## CrAlF6 [P4/mmm], collinear up-up-down state
GGA-PBEsol results
net magnetic moment μ: 0.12 μB/atom

## Mn2GeCl6 [C2/m], in the Mn2GeBr6 lattice
r²SCAN results
net magnetic moment μ: 1.11 μB/atom